DFT results

With TASK, we obtain for Zr2TiGeO8 (Cmmm) a computed lowest direct band-gap energy E_dir of 2.744 eV.
Calculations on GeTi5 (Cmmm) with PBEsol yield a ΔEf of -0.29 eV per atom.
Calculations on a (101) film of Mg2HfZn3 (about 12 Å thick ({310} on the underlying cubic axes), with Li for the outermost Mg) with HSE06 yield a WF of 3.65 eV.
Calculations on the (001) surface of CoRuP2 (P21/m) (11.5 Å film) with PBEsol yield a WF of 5.19 eV.
With optB86b-vdW, we obtain for GaIn2Te3 (P-3m1) a near-Fermi-level density of states (DOS, window half-width ≈ 0.4 eV) of 0.446 states/eV per atom.
Calculations on Zn2Hg3SeTe4 (C2) with B1WC yield a computed energy gap of 0.56 eV.
With r²SCAN, we obtain for CuPd5Se8 (I-4m2) a near-Fermi-level density of states (DOS, window half-width ≈ 0.4 eV) of 0.468 states/eV per atom.
With optB88-vdW, we obtain for a substitutional I impurity at the Te site (site 3 of 3) in MoSeTe3Zr (P3m1) (1/12 substitution) a near-Fermi-level density of states (DOS, window half-width ≈ 0.4 eV) of 0.439 states/eV per atom.